Relaxed structures from a DFT study of a Ge vacancy near the interface of SiO2 on Si0.5Ge0.5(001) strained to Si

They can include metastable forms and reference structures, such as a clean host or a free molecule. Learned potentials proposed many of the starting structures, and made any amorphous part.

A periodic cell (Ge87H12O138Si178, charge -1, net moment 1 μB), relaxed in HSE06:
415
Lattice="10.8886 10.8886 0 -10.8886 10.8886 0 0.5626 0.159 30.5215" pbc="T T T"
O -8.021 8.156 0.154
O 2.859 8.156 0.152
O -2.518 2.67 0.276
O -2.514 13.548 0.276
Si 1.695 7.074 0.601
Si 3.936 9.31 0.639
Si -6.489 15.035 0.633
Si 4.412 15.05 0.638
Si 1.702 17.965 0.606
Si -6.95 9.312 0.652
Si -9.565 12.104 0.724
Si 1.323 12.098 0.708
Si -3.388 7.326 0.811
Si -1.754 9.092 0.759
Si -3.603 12.415 0.775
Si 7.286 12.423 0.78
Si -3.376 18.227 0.779
Si -1.739 19.994 0.755
Si -1.449 3.779 0.868
Si -1.439 14.659 0.854
Si 2.811 5.395 1.881
Ge 5.624 8.215 1.947
Si 2.826 16.295 1.888
Ge -5.272 8.219 1.979
Ge 0.126 8.213 1.974
Si -8.081 10.859 2.033
Si 2.808 10.86 2.019
Ge -5.182 13.664 2.048
Si -2.571 16.373 2.013
Ge 0.137 19.111 1.975
Si -2.575 5.479 2.052
Si -2.606 10.807 2.131
Si 8.29 10.817 2.131
Ge 5.715 13.678 2.054
Ge 0.111 2.62 2.184
Ge 0.123 13.508 2.173
Ge 4.207 6.762 3.316
Si 1.542 4.072 3.399
Ge -6.688 6.769 3.352
Si 1.479 9.536 3.43
Ge -6.675 12.268 3.381
Ge 4.21 12.279 3.363
Si 1.556 14.961 3.384
Ge -1.173 17.674 3.439
Si -3.879 4.136 3.504
Ge -1.169 6.784 3.468
Si -9.402 9.535 3.451
Si -4.006 9.55 3.508
Si 6.882 9.546 3.479
Si -3.876 15.03 3.465
Ge -1.258 12.143 3.558
Ge 9.623 12.153 3.58
Si 2.861 8.166 4.744
Si -8.03 8.173 4.793
Si -2.583 8.189 4.826
Si -8.005 13.647 4.811
Si -2.571 13.637 4.845
Si 2.885 13.648 4.806
Ge -5.325 16.317 4.827
Ge 0.197 16.275 4.834
Si -2.59 19.073 4.797
Si -2.573 2.745 4.895
Ge 0.191 5.378 4.877
Ge 0.149 10.799 4.934
Ge -5.354 10.9 4.898
Ge 5.536 10.903 4.856
Ge 5.557 16.315 4.859
Ge 0.145 21.688 4.946
Ge 1.589 6.802 6.243
Si -6.742 9.52 6.248
Si 4.134 9.53 6.177
Ge -9.341 12.258 6.246
Ge 1.548 12.259 6.236
Si -1.2 14.936 6.21
Si -6.689 14.977 6.237
Ge -3.915 17.701 6.224
Si -1.215 4.053 6.283
Ge -3.912 6.813 6.251
Si -1.271 9.488 6.292
Ge 6.956 12.248 6.282
Ge -3.918 12.289 6.274
Si 4.187 14.968 6.255
Ge 1.546 17.685 6.253
Si -1.29 20.366 6.279
Si -2.575 5.398 7.644
Ge 5.535 8.232 7.574
Si 2.847 10.847 7.634
Si -2.547 16.263 7.566
Ge 0.165 2.721 7.703
Si 2.909 5.42 7.674
Ge -5.32 8.21 7.651
Ge 0.16 8.166 7.655
Si 8.28 10.818 7.685
Si -8.057 10.857 7.671
Si -2.588 10.869 7.669
Ge 0.15 13.626 7.661
Ge 5.575 13.648 7.67
Ge -5.302 13.687 7.674
Si 2.863 16.299 7.672
Ge 0.099 19.042 7.671
Ge -1.229 6.766 9.048
Ge 4.177 12.235 9.036
Ge -6.7 12.271 9.034
Si -3.869 15.026 9.04
Si 1.577 4.078 9.068
Ge 4.262 6.827 9.074
Si -3.938 9.546 9.061
Si 1.538 9.514 9.057
Si 6.907 9.476 9.06
Ge 9.619 12.21 9.09
Ge -1.252 12.252 9.089
Si 1.524 14.961 9.067
Si 6.986 14.967 9.064
Ge -1.325 17.644 9.058
Ge 4.194 17.698 9.08
Si 1.478 20.397 9.06
Si 7.899 7.822 10.437
Si -2.587 8.171 10.405
Ge 0.172 5.388 10.463
Si 2.9 8.218 10.474
Ge 0.158 10.843 10.471
Ge -5.327 10.903 10.457
Ge 5.538 10.853 10.457
Si 2.869 13.625 10.454
Si 8.293 13.628 10.49
Si -7.906 13.722 10.479
Si -2.589 13.674 10.479
Ge 0.106 16.269 10.456
Ge 5.607 16.3 10.472
Ge -4.88 16.684 10.462
Si 2.826 19.09 10.47
Ge 0.036 21.625 10.507
Si 4.437 4.283 11.83
Si 9.368 9.268 11.798
Si -1.279 9.49 11.81
Si -6.733 9.58 11.842
Ge -9.325 12.239 11.823
Si -1.221 4.067 11.868
Ge -3.881 6.809 11.867
Ge 1.577 6.782 11.853
Si 4.279 9.471 11.921
Ge 1.573 12.226 11.873
Ge -3.97 12.312 11.885
Ge 6.907 12.256 11.881
Si -1.311 15.035 11.915
Si 4.213 14.955 11.857
Ge 1.506 17.657 11.859
Ge 5.909 7.997 13.019
Ge 0.19 2.721 13.237
Ge 0.087 8.124 13.201
Ge -5.319 8.246 13.181
Si 8.183 10.741 13.188
Si -2.654 10.812 13.168
Ge 0.149 13.637 13.238
Ge 0 18.978 13.214
Si -2.54 5.411 13.276
Si 3.001 5.455 13.253
Si 2.913 10.844 13.318
Si -8.036 10.89 13.31
Si 2.903 16.291 13.252
Si -2.713 16.437 13.25
Ge -5.308 13.739 13.373
Ge 5.545 13.668 13.363
Ge -1.275 12.147 14.503
Ge 9.615 12.104 14.454
Si 1.428 20.331 14.518
Si 1.64 4.075 14.59
Ge 4.363 6.932 14.58
Si 1.48 9.443 14.557
Si -3.977 9.54 14.641
Si 1.577 14.95 14.64
Ge 4.255 17.741 14.611
Ge -1.241 6.784 14.738
Si 6.849 9.481 14.657
Si 7.016 15.025 14.71
Ge -6.724 12.307 14.789
Ge 4.166 12.271 14.831
Si -3.843 15.062 14.753
Ge -1.308 17.642 14.769
Si 0.06 10.724 15.851
Si 8.374 13.521 15.908
Si 2.78 19.061 15.943
Si 0.041 21.602 15.851
Ge 0.276 5.379 16.023
Si 2.846 8.173 15.956
Si -2.506 13.553 15.963
Ge -5.068 5.711 16.095
Ge 5.817 5.726 16.124
Si -2.635 8.236 16.059
Si 8.238 8.246 16.088
Ge -5.269 10.897 16.141
Ge 0.23 16.264 16.071
Si 3.021 3.005 16.198
Ge 5.613 10.863 16.18
Si 3.008 13.878 16.21
O 1.074 0.865 16.578
O 1.087 11.763 16.589
Si -0.805 3.608 17.162
Si -0.8 14.491 17.242
Si 4.233 4.609 17.348
Si -6.911 9.608 17.323
Si -1.458 9.754 17.338
Si 4.229 15.494 17.334
Si 1.845 6.575 17.353
Si 3.971 9.61 17.387
Si 9.424 9.75 17.355
Si -3.571 12.059 17.399
Si 7.319 12.051 17.39
Si 1.821 17.463 17.367
Si 0.796 2.01 17.688
O 2.287 2.66 17.679
Si 0.81 12.89 17.717
O 2.301 13.541 17.708
Ge -3.947 7.182 17.762
Ge 6.938 7.183 17.789
O 3.058 5.623 17.907
O -2.48 10.928 17.889
O 8.429 10.949 17.903
O 3.071 16.534 17.882
H -7.815 10.562 18.021
H 3.054 10.55 18.086
H -1.256 4.037 18.498
O -5.875 14.853 18.626
H -1.227 14.889 18.595
O 5.022 14.874 18.615
O 1.102 7.208 18.659
O -0.899 8.954 18.659
O -4.077 12.901 18.705
O 6.822 12.92 18.682
O 1.104 18.091 18.687
O -0.888 19.851 18.677
Si -5.559 8.558 18.867
Si 5.34 8.554 18.908
O 0.322 1.26 19.042
O 0.341 12.112 19.056
O -3.335 4.483 19.416
Si -0.243 7.673 19.406
Si -4.562 14.293 19.368
Si 6.33 14.301 19.358
O -3.34 15.365 19.419
Si -0.249 18.56 19.422
O -1.283 6.419 19.461
O -1.289 17.308 19.475
Si -2.863 6.032 19.643
O 5.944 9.846 19.749
O -4.965 9.851 19.712
Si -2.871 16.917 19.653
O -6.137 7.541 20.028
O 4.768 7.538 20.074
Si 0.042 1.262 20.624
Si 0.054 12.137 20.637
O 0.184 8.155 20.891
O -5.031 13.994 20.872
O 5.857 13.991 20.857
O 0.176 19.039 20.909
O -1.533 12.076 21.008
O 9.346 12.096 21.007
O 0.684 2.619 21.187
O -3.121 6.326 21.236
Si -5.236 10.408 21.21
Si 5.65 10.418 21.235
O -10.183 10.793 21.224
O 0.684 13.504 21.187
O -3.13 17.203 21.247
O 0.723 10.789 21.252
O -6.223 11.679 21.288
O 4.652 11.683 21.287
O -7.615 13.857 21.526
O 3.272 13.876 21.508
Si -6.308 7.677 21.634
Si 4.591 7.687 21.676
Si -6.155 13.233 21.732
Si 4.727 13.24 21.72
O -3.828 10.881 21.817
O 7.048 10.918 21.847
O 1.617 4.975 21.92
Si 0.066 9.439 21.861
O 1.603 15.865 21.922
Si 0.05 20.34 21.854
O 3.071 7.277 22.036
O -5.937 9.203 22.046
O 3.061 18.163 22.003
Si 1.801 3.355 22.075
O 4.95 9.219 22.08
O -1.514 9.708 22.114
O 9.357 9.72 22.096
Si -2.277 11.132 22.105
Si 8.606 11.151 22.106
Si 1.801 14.247 22.071
O -5.341 6.687 22.458
O 5.562 6.71 22.511
Si -3.849 6.117 22.67
Si -3.838 17.008 22.691
Si 2.353 6.079 22.843
Si 2.343 16.978 22.831
O -3.892 4.561 23.137
O -3.892 15.453 23.159
O 0.796 9.148 23.263
O -5.653 13.413 23.262
O 5.225 13.425 23.251
O 0.775 20.069 23.262
O 1.539 2.834 23.578
O 3.491 5.247 23.635
O -2.148 11.821 23.552
O 8.761 11.825 23.559
O 1.554 13.717 23.573
O 3.482 16.155 23.632
O 1.356 6.693 23.948
O -3.156 6.959 23.869
O 1.35 17.61 23.929
O -3.109 17.847 23.871
Si -4.669 14.385 24.103
Si 6.217 14.39 24.089
H 1.978 3.252 24.322
H 1.996 14.135 24.316
Si 0.678 8.067 24.45
Si 0.688 18.986 24.449
O -0.853 7.754 24.765
O -0.831 18.671 24.817
O -3.66 13.447 24.941
O 7.224 13.447 24.925
Si -2.78 12.093 25.002
Si 8.107 12.095 24.999
Si 3.937 5.112 25.168
Si -2.288 7.223 25.207
O -5.546 15.22 25.177
O 5.346 15.235 25.161
Si 3.934 16.004 25.161
Si -2.27 18.119 25.223
O -3.685 10.811 25.449
O 7.202 10.812 25.442
O 1.426 19.564 25.744
O 2.752 4.223 25.835
O 4.082 6.566 25.836
O 1.375 8.64 25.77
O 2.757 15.096 25.819
O 4.068 17.45 25.848
O -2.136 5.825 26.025
O -1.543 12.337 26.011
O 9.335 12.341 26.02
O -2.125 16.718 26.038
O -2.922 8.37 26.168
O 7.958 8.37 26.175
O -5.436 8.825 26.215
O 5.447 8.835 26.229
Si -3.996 9.555 26.431
Si 6.891 9.562 26.433
H -8.019 10.635 26.417
H 2.836 10.607 26.389
O 0.787 2.674 26.671
O 0.79 13.558 26.68
Si -6.326 7.661 26.925
Si 4.561 7.66 26.926
Si 2.151 9.434 26.941
Si -8.714 9.455 26.941
Si -0.71 2.233 27.145
Si 2.058 3.555 27.13
Si -0.709 13.116 27.146
Si 2.06 14.448 27.124
O -1.496 3.616 27.487
Si -1.882 5.196 27.495
O 3.256 8.389 27.548
O -1.494 14.501 27.488
Si -1.883 16.08 27.505
O -7.621 8.402 27.554
O -7.725 13.504 27.833
O 3.164 13.521 27.842
O -3.974 10.165 27.937
O 6.921 10.183 27.935
O -5.557 15.045 27.928
O 5.34 15.052 27.931
O -5.454 6.844 28.028
O 5.428 6.837 28.03
O 1.096 20.829 28.048
O 1.643 4.74 28.131
O 1.092 9.933 28.061
O 1.643 15.653 28.101
O -0.66 6.032 28.184
O -0.67 16.918 28.208
O -3.247 5.375 28.334
O -5.478 12.347 28.283
O 5.409 12.359 28.29
O -3.255 16.252 28.335
O -0.531 12.053 28.362
O 10.367 12.064 28.364
Si -6.286 13.721 28.529
Si 4.604 13.734 28.537
Si -4.838 16.343 28.605
Si 6.059 16.351 28.604
Si -4.71 11.118 29.019
Si 6.176 11.126 29.019
Si 0.603 5.528 29.075
Si 0.133 10.748 29.077
Si 11.036 10.758 29.072
Si 0.608 16.412 29.074
O -0.973 9.733 29.701
O 9.93 9.747 29.698
O 1.435 6.712 29.79
O 5.111 10.219 29.836
O 1.438 17.591 29.802
H -3.119 7.23 29.907
O -5.77 10.221 29.852
H -3.105 18.145 29.871
O -3.613 11.794 29.983
O 7.265 11.798 29.995
O 0.004 4.499 30.15
O -6.464 14.047 30.104
O 4.424 14.064 30.112
O 0.029 15.354 30.133
O 5.781 5.383 30.206
H 2.493 13.132 30.23
O 5.791 16.281 30.206
H 2.496 2.27 30.267
O -9.91 11.22 30.37
O 0.954 11.212 30.382

A periodic cell (Ge87H12O138Si178, charge -2), relaxed in HSE06:
415
Lattice="10.8886 10.8886 0 -10.8886 10.8886 0 0.5626 0.159 30.5215" pbc="T T T"
O -8.039 8.155 0.154
O 2.848 8.153 0.155
O -2.53 2.663 0.277
O -2.529 13.549 0.278
Si 1.686 7.07 0.61
Si 3.927 9.307 0.646
Si -6.494 15.032 0.644
Si 4.399 15.046 0.644
Si 1.687 17.962 0.612
Si -6.966 9.309 0.655
Si -9.576 12.1 0.734
Si 1.314 12.099 0.715
Si -3.405 7.328 0.812
Si -1.764 9.094 0.766
Si -3.616 12.416 0.785
Si 7.275 12.418 0.788
Si -3.39 18.226 0.788
Si -1.752 19.992 0.764
Si -1.461 3.771 0.873
Si -1.456 14.661 0.86
Si 2.803 5.392 1.89
Si 2.808 16.291 1.893
Si -2.59 5.477 2.049
Ge -5.291 8.217 1.981
Ge 0.116 8.212 1.98
Ge 5.61 8.212 1.959
Si -8.098 10.852 2.044
Si 2.798 10.859 2.025
Si -2.586 16.372 2.024
Ge 0.121 19.104 1.985
Si -2.617 10.81 2.14
Si 8.276 10.812 2.141
Ge -5.192 13.662 2.063
Ge 5.701 13.672 2.061
Ge 0.094 2.61 2.195
Ge 0.107 13.509 2.177
Ge 4.196 6.76 3.332
Si 1.529 4.065 3.403
Si 1.47 9.535 3.439
Ge -6.69 12.262 3.389
Ge 4.198 12.275 3.376
Si 1.533 14.965 3.395
Ge 4.172 17.661 3.361
Si -3.892 4.133 3.506
Ge -1.184 6.779 3.467
Si -9.424 9.531 3.464
Si -4.021 9.546 3.506
Si 6.869 9.543 3.494
Si -3.892 15.034 3.481
Ge -1.193 17.674 3.456
Ge 9.607 12.144 3.596
Ge -1.276 12.155 3.572
Si -2.595 8.188 4.823
Si 2.853 8.168 4.758
Si -8.02 13.641 4.818
Si 2.868 13.653 4.809
Ge -5.338 16.318 4.85
Si -2.61 19.07 4.82
Si 2.818 19.051 4.816
Si -2.592 2.74 4.904
Ge 0.177 5.377 4.875
Ge 0.137 10.806 4.936
Ge -5.37 10.889 4.899
Ge 5.523 10.897 4.873
Si -2.587 13.648 4.868
Ge 0.171 16.273 4.856
Ge 5.542 16.322 4.854
Ge 0.121 21.673 4.968
Ge -3.925 6.813 6.249
Ge 1.578 6.794 6.244
Si -6.76 9.509 6.247
Si 4.133 9.521 6.205
Ge 1.531 12.268 6.241
Si -6.705 14.966 6.247
Si -1.227 4.05 6.281
Si -1.282 9.487 6.287
Ge -9.356 12.25 6.252
Ge 6.941 12.245 6.301
Ge -3.936 12.277 6.273
Si -1.234 14.958 6.25
Si 4.164 14.988 6.251
Ge -3.933 17.703 6.257
Ge 1.484 17.698 6.297
Si -1.317 20.358 6.313
Si -2.581 5.403 7.64
Ge 0.155 8.17 7.648
Ge 5.527 8.228 7.626
Si 2.838 10.861 7.635
Si -2.582 16.278 7.631
Ge 0.149 2.718 7.703
Si 2.896 5.419 7.679
Ge -5.334 8.206 7.652
Si -8.083 10.83 7.67
Si 8.251 10.809 7.72
Si -2.597 10.865 7.667
Ge 0.133 13.633 7.671
Ge -5.321 13.66 7.676
Ge 5.561 13.676 7.659
Si 2.835 16.308 7.678
Ge 0 19.01 7.76
Ge -1.228 6.768 9.042
Ge -6.719 12.237 9.025
Ge 4.145 12.292 9.02
Si 1.57 4.065 9.064
Ge 4.271 6.775 9.101
Si -3.945 9.539 9.058
Si 1.536 9.515 9.052
Si 6.887 9.482 9.129
Ge -1.263 12.245 9.091
Ge 9.611 12.21 9.097
Si -3.91 14.989 9.057
Si 1.483 14.992 9.078
Si 6.979 14.979 9.063
Ge 4.175 17.702 9.083
Si 1.447 20.385 9.066
Ge -1.491 17.684 9.221
Si -2.587 8.168 10.4
Ge 5.511 10.93 10.432
Ge 0.181 5.394 10.454
Si 2.912 8.221 10.452
Ge 0.158 10.843 10.465
Ge -5.333 10.891 10.456
Si 8.293 13.644 10.488
Si -7.926 13.681 10.47
Si -2.586 13.665 10.488
Si 2.841 13.659 10.454
Ge 0.048 16.274 10.479
Ge 5.598 16.308 10.471
Ge -4.901 16.598 10.527
Si 2.804 19.085 10.476
Ge 0.037 21.637 10.52
Si 7.701 7.897 10.728
Ge 1.596 6.787 11.837
Si 9.383 9.323 11.815
Si -1.275 9.485 11.803
Si -6.743 9.572 11.84
Ge -9.328 12.229 11.823
Si -6.469 15.098 11.791
Si -1.212 4.08 11.863
Ge -3.883 6.811 11.866
Si 4.241 9.557 11.879
Ge 1.564 12.24 11.867
Ge -3.969 12.296 11.881
Ge 6.908 12.281 11.884
Si 4.201 14.971 11.86
Ge 1.476 17.658 11.864
Si -1.318 15.007 11.96
Ge 5.979 8.203 12.868
Si -2.786 16.46 13.131
Ge 0.22 2.752 13.229
Si 3.039 5.443 13.203
Ge 0.104 8.126 13.186
Ge -5.323 8.245 13.181
Si -2.648 10.802 13.166
Si 8.233 10.812 13.2
Ge 0.151 13.625 13.242
Ge -0.019 18.983 13.23
Si -2.534 5.418 13.272
Si -8.038 10.882 13.313
Si 2.897 10.877 13.309
Si 2.885 16.299 13.256
Ge -5.296 13.726 13.373
Ge 5.547 13.69 13.362
Ge 4.508 6.915 14.421
Si 1.509 9.436 14.541
Ge -1.254 12.116 14.507
Ge 9.652 12.162 14.474
Si 1.428 20.323 14.523
Si 1.677 4.099 14.576
Si -3.974 9.535 14.637
Si 6.899 9.534 14.64
Si 1.574 14.947 14.649
Ge 4.249 17.744 14.611
Ge -1.225 6.791 14.724
Si -3.767 15.041 14.702
Si 7.024 15.038 14.713
Ge -1.345 17.582 14.718
Ge -6.712 12.295 14.783
Ge 4.17 12.287 14.822
Si 2.947 8.138 15.838
Si 0.055 21.614 15.85
Si 0.088 10.702 15.854
Si 8.388 13.55 15.926
Ge 0.297 5.387 16.002
Si -2.62 8.238 16.047
Si -2.487 13.532 15.959
Si 2.782 19.062 15.952
Ge -5.063 5.722 16.093
Ge 5.874 5.714 16.05
Si 8.258 8.232 16.052
Ge -5.258 10.893 16.145
Ge 0.222 16.276 16.067
Si 3.042 3.004 16.183
Ge 5.625 10.881 16.161
Si 3.019 13.885 16.21
O -9.791 11.739 16.604
O 1.104 11.755 16.586
Si -0.777 3.626 17.165
Si -0.782 14.483 17.235
Si 4.267 4.628 17.284
Si 1.892 6.589 17.285
Si -6.894 9.598 17.328
Si 3.994 9.58 17.327
Si 9.43 9.742 17.329
Si -1.445 9.753 17.333
Si 4.242 15.497 17.334
Si -3.554 12.055 17.398
Si 7.332 12.055 17.383
Si 1.826 17.453 17.366
Si 0.819 2.019 17.686
O 2.307 2.673 17.669
Si 0.828 12.887 17.709
O 2.322 13.531 17.709
Ge -3.919 7.178 17.756
Ge 6.946 7.18 17.759
O 3.093 5.636 17.863
O -2.466 10.921 17.895
O 8.429 10.937 17.886
O 3.081 16.529 17.889
H -7.785 10.549 18.048
H 3.03 10.492 18
H -1.19 4.06 18.512
O 1.136 7.251 18.578
O -5.826 14.885 18.562
H -1.211 14.865 18.594
O 5.048 14.88 18.612
O -0.899 8.95 18.659
O -4.066 12.897 18.707
O 6.841 12.915 18.686
O 1.12 18.088 18.693
O -0.874 19.851 18.658
Si -5.531 8.549 18.861
Si 5.342 8.544 18.878
O 0.34 1.289 19.051
O 0.362 12.106 19.052
Si -4.546 14.304 19.34
O -3.302 4.48 19.411
Si -0.202 7.672 19.368
Si 6.356 14.303 19.35
O -3.314 15.363 19.418
Si -0.238 18.563 19.409
O -1.237 6.412 19.453
O -1.279 17.312 19.467
Si -2.823 6.029 19.632
Si -2.861 16.922 19.633
O -4.938 9.845 19.706
O 5.932 9.845 19.724
O -6.102 7.535 20.032
O 4.76 7.54 20.054
Si 0.042 1.272 20.626
Si 0.075 12.137 20.63
O -5.054 14.025 20.838
O 0.243 8.151 20.853
O 5.88 14 20.853
O 0.179 19.047 20.9
O -1.51 12.081 21.012
O 9.343 12.095 20.999
O 0.666 2.625 21.218
O -3.087 6.318 21.229
Si -5.217 10.413 21.195
Si 5.647 10.417 21.209
O -10.184 10.801 21.227
O 0.742 10.789 21.249
O 0.706 13.505 21.18
O -3.122 17.21 21.232
O -6.205 11.684 21.261
O 4.661 11.693 21.272
O -7.627 13.845 21.514
O 3.294 13.888 21.505
Si -6.278 7.682 21.634
Si 4.591 7.689 21.655
Si -6.155 13.239 21.703
Si 4.748 13.247 21.709
Si 0.084 9.427 21.828
O -3.812 10.892 21.809
O 7.047 10.909 21.823
Si 0.05 20.344 21.847
O 1.623 4.973 21.934
O 1.622 15.872 21.915
O 3.076 7.274 22.033
O -5.919 9.214 22.041
O 3.091 18.166 22.005
Si 1.802 3.353 22.086
O 4.943 9.223 22.059
O -1.503 9.685 22.056
O 9.357 9.721 22.094
Si -2.256 11.116 22.088
Si 8.601 11.149 22.094
Si 1.819 14.253 22.063
O -5.305 6.702 22.465
O 5.567 6.717 22.492
Si -3.815 6.122 22.664
Si -3.834 17.015 22.671
Si 2.362 6.08 22.849
Si 2.361 16.984 22.825
O -3.873 4.57 23.145
O -3.89 15.46 23.142
O 0.785 9.137 23.244
O -5.649 13.418 23.232
O 5.245 13.428 23.242
O 0.77 20.07 23.259
O 8.743 11.825 23.548
O 1.561 2.833 23.593
O 3.502 5.25 23.641
O -2.116 11.765 23.555
O 1.569 13.724 23.565
O 3.493 16.157 23.632
O -3.103 6.964 23.855
O 1.363 17.615 23.918
O -3.109 17.848 23.861
O 1.367 6.698 23.955
Si -4.661 14.381 24.078
Si 6.229 14.395 24.088
H 2.005 3.255 24.331
H 2.006 14.145 24.309
Si 0.69 18.983 24.442
Si 0.695 8.078 24.45
O -0.824 7.765 24.821
O -0.827 18.654 24.813
O -3.641 13.433 24.893
O 7.228 13.45 24.932
Si -2.77 12.076 24.987
Si 8.106 12.094 24.995
Si 3.951 5.1 25.172
Si -2.271 7.226 25.216
O -5.536 15.201 25.169
O 5.35 15.232 25.16
Si 3.939 16.003 25.162
Si -2.272 18.116 25.215
O 7.199 10.813 25.444
O -3.689 10.809 25.45
O 1.425 8.683 25.738
O 1.424 19.562 25.739
O 2.762 4.215 25.839
O 4.097 6.55 25.848
O 2.758 15.102 25.823
O 4.073 17.45 25.848
O -2.138 5.824 26.031
O -1.543 12.332 26.007
O 9.341 12.335 26.009
O -2.139 16.715 26.033
O -2.93 8.368 26.167
O 7.962 8.374 26.165
O -5.442 8.828 26.224
O 5.45 8.828 26.232
Si -4 9.555 26.436
Si 6.891 9.56 26.434
H -8.025 10.63 26.428
H 2.867 10.629 26.451
O 0.787 2.671 26.671
O 0.789 13.559 26.672
Si -6.328 7.658 26.931
Si 4.567 7.652 26.934
Si -8.722 9.448 26.944
Si 2.167 9.442 26.953
Si -0.711 2.227 27.14
Si 2.058 3.553 27.133
Si -0.709 13.112 27.14
Si 2.059 14.447 27.124
O -1.5 3.609 27.481
Si -1.887 5.189 27.499
O -1.498 14.496 27.478
Si -1.887 16.075 27.499
O -7.63 8.393 27.555
O 3.258 8.378 27.552
O -7.73 13.502 27.841
O 3.162 13.514 27.836
O -3.978 10.166 27.941
O 6.917 10.179 27.936
O -5.561 15.043 27.932
O 5.333 15.047 27.931
O -5.456 6.839 28.032
O 5.434 6.836 28.041
O 1.082 20.817 28.047
O 1.636 4.739 28.129
O 1.081 9.914 28.06
O 1.64 15.642 28.112
O -0.667 6.023 28.192
O -0.67 16.914 28.192
O -3.254 5.363 28.336
O -5.484 12.345 28.285
O 5.404 12.353 28.294
O -3.255 16.242 28.336
O -0.527 12.048 28.355
O 10.36 12.056 28.357
Si -6.29 13.72 28.537
Si 4.598 13.729 28.54
Si -4.837 16.337 28.614
Si 6.053 16.344 28.61
Si -4.72 11.115 29.025
Si 6.169 11.119 29.024
Si 0.596 5.519 29.083
Si 0.13 10.742 29.078
Si 11.028 10.752 29.073
Si 0.598 16.409 29.076
O -0.98 9.736 29.706
O 9.921 9.747 29.705
O 1.427 6.704 29.797
O 5.103 10.21 29.836
O 1.425 17.589 29.802
H -3.133 7.24 29.904
O -5.785 10.216 29.851
H -3.119 18.146 29.879
O -3.628 11.793 29.991
O 7.258 11.79 29.999
O -6.467 14.045 30.109
O 4.415 14.061 30.112
O 0.004 15.358 30.131
O -0.001 4.484 30.151
H 2.481 13.139 30.24
O -5.107 16.263 30.213
O 5.781 16.275 30.209
H 2.491 2.274 30.287
O -9.91 11.22 30.362
O 0.958 11.21 30.375
